Calculated properties

According to DFT (PBEsol), the (001) surface of Ti2GeSi3 (space group P2/c) (8.6 Å film) has a calculated band-gap energy of 0.00 eV.
At the HSE06 hybrid DFT level, the (001) surface of γ-SnF2 (space group P41212) (10.2 Å film) shows a calculated band-gap energy of 3.93 eV.
At the DFT (PBE) level, AuNi(10$\bar{1}$0) surface (space group R$\bar{3}$m) (4.1 Å thick film) shows a calculated band-gap energy of 0.00 eV.
At the HSE06 hybrid DFT level, SnZrS$_4$ (space group P2/m) shows a calculated band-gap energy of 0.48 eV.
At the HSE06@PBE level, diamond cubic silicon(0 0 1) surface (16.3 Å film with H-terminated surfaces) shows a calculated band-gap energy of 1.52 eV. Measurements on bulk Si (adamantine, Fd-3m) find a band gap of 1.12 eV (300 K).
According to HSE06 hybrid DFT, a (0 0 1) slab of zirconium germanate (ZrGeO$_4$) (space group I4$_1$/a) (7.9 Å thick film) has a calculated band-gap energy of 5.63 eV.
According to DFT (PBEsol), orthorhombic bismuth trifluoride(0 1 0) surface (7.2 Å thick film) has a calculated band-gap energy of 4.40 eV.
At the DFT (PBEsol) level, AlCuAg (space group P3m1) shows a calculated band-gap energy of 0.00 eV.
According to HSE06@PBE, GeSiO$_4$(1 0 0) surface (space group Pmn2$_1$) (8.3 Å thick film) has a calculated band-gap energy of 2.90 eV.
At the PBEsol0 level, defect chalcopyrite Al$_2$CdTe$_4$ (space group I$\bar{4}$) shows a calculated band-gap energy of 3.08 eV.
According to vdW-DF2, a sheet of Ga2SeS (space group P-3m1) (1 layer) has a calculated band-gap energy of 2.27 eV.
At the HSEsol level, a sheet of Pb3I5Cl shows a calculated band-gap energy of 3.29 eV.
At the DFT-LDA level, Cu$_2$Pt(11$\bar{2}$0) surface (space group P$\bar{3}$m1) (6.7 Å thick film) shows a calculated band-gap energy of 0.00 eV.
According to DFT (PBEsol), NbLi$_3$S$_4$ (space group P$\bar{4}$3m) has a calculated band-gap energy of 2.78 eV.
According to PW91, the (11-20) surface of NbGeCSi (space group P3m1) (3.7 Å film) has a calculated band-gap energy of 0.00 eV.
According to PBE0+D3(BJ)-ATM, a (1 1 0) slab of rutile (titanium dioxide) (16.2 Å thick film) has a calculated band-gap energy of 3.93 eV. When bulk TiO2 (rutile, P42/mnm) is measured, the band gap is 3.0 eV.
According to HSE06@PBE, a (1 0 1) slab of bismuth oxyselenide (Bi$_2$O$_2$Se) (space group I4/mmm) (7.4 Å thick film) has a calculated band-gap energy of 2.55 eV.
At the HSE06@PBE level, the (001) surface of monoclinic InGaO3 (space group C2/m) (11.8 Å film) shows a calculated band-gap energy of 2.15 eV. Measurements on bulk InGaO3 (β-Ga2O3 type, C2/m) find a band gap of 3.3 eV (approximate).
According to HSE06@PBE, SnSiO$_4$(0 1 0) surface (space group Cmmm) (9.7 Å thick film) has a calculated band-gap energy of 3.04 eV.
According to GW (G0W0@PBE), BaSrTi2O6 (space group Fm-3m) has a calculated band-gap energy of 3.37 eV. In the lab, Ba0.5Sr0.5TiO3 (alloy, Pm-3m) shows an optical gap of 3.2 eV (film, spin-coated at 8000 rpm on Si, annealed at 850 C, Tauc plot from reflectance).
At the LAK level, chalcopyrite BeSiAs$_2$(1 1 0) surface (3.8 Å thick film) shows a calculated band-gap energy of 1.63 eV.
At the DFT (PBE) level, tellurium-I(10$\bar{1}$1) surface (8.5 Å thick film) shows a calculated band-gap energy of 0.00 eV. When bulk Te (P3121) is measured, the band gap is 0.33 eV (298 K).
At the DFT (PBE) level, a (110) film of Al (about 7 Å thick, with Ag for the outermost Al) shows a calculated band-gap energy of 0.00 eV.
According to r2SCAN meta-GGA, Mo$_2$WC$_3$(11$\bar{2}$0) surface (space group P$\bar{6}$m2) (8.6 Å thick film) has a calculated band-gap energy of 0.00 eV.